Calculated properties

Q: What does r2SCAN with half a core hole give for an O atom (neighbours Zn at 1.94 Å (which has 4 O), Zn at 1.96 Å (4 O), In at 2.00 Å (4 O); 3.72 Å from the defect) at an O vacancy (charge 0; the missing O was bonded to 1 In, 1 Ga and 1 Zn; nearest metals Zn at 1.7 Å, In at 1.7 Å, Ga at 2.8 Å, In at 3.1 Å and Ga at 3.3 Å) in reduced-density amorphous InGaZnO$_{4}$ (ρ = 5.24 g cm⁻³) (spectrum broadened by 1 eV, photon energies calibrated using the experimental ZnO peak) (remark: such values missed their lab check; a learned potential made the glass)?
A: The E$_{onset}$ (O K-edge, σ = 0.25 Mb) is 530.64 eV, the E$_{centroid}$ (O K-edge XAS, 528–548 eV) is 538.60 eV, the location of the 1st of 2 maxima in the O K-edge absorption cross-section is 536.7 eV and the E$_{peak}$ (O K-edge XAS, 2nd of 2 peaks) is 538.7 eV.

Q: What does r2SCAN with a full core hole give for an O atom (of a hydroxyl; neighbours In at 2.15 Å (which has 5 O), In at 2.20 Å (6 O), Zn at 2.27 Å (5 O); H at 0.973 Å; 0.97 Å from the defect) at interstitial H (charge +1; as a hydroxyl; nearest metals Zn at 2.3 Å, In at 2.4 Å, In at 2.5 Å, Zn at 2.6 Å and In at 3.0 Å) in non-crystalline In–Ga–Zn oxide with [In]:[Ga]:[Zn] = 5:1:6 (spectrum broadened by 1 eV, photon energies calibrated using the experimental ZnO peak) (remark: such values missed their lab check; a learned potential made the glass)?
A: The E$_{onset}$ (O K-edge, σ = 0.25 Mb) is 533.52 eV, the E$_{centroid}$ (O K-edge XAS, 528–548 eV) is 539.13 eV, the location of the 1st of 2 maxima in the O K-edge absorption cross-section is 536.4 eV and the E$_{peak}$ (O K-edge XAS, 2nd of 2 peaks) is 538.8 eV.